We ran a mean-field microkinetic model on r²SCAN+rVV10//rev-vdW-DF2 (worse than guessing on published processes) on RuH₂(PF₃)₄ + O₃ + H₂ thermal ALD of Ru on an Ru(0001) substrate, reactants dosed in the order listed (doses: 10 Pa for 2 s then 100 Pa for 10 s then 100 Pa for 10 s, with 5 s purges) (remark: this model missed its lab check; unlimited, CVD-like growth from an endless supply of gas, with solid RuO2 favoured; not yet steady) and found that its net Ru growth per cycle (100 °C) is 0.20 atoms/nm².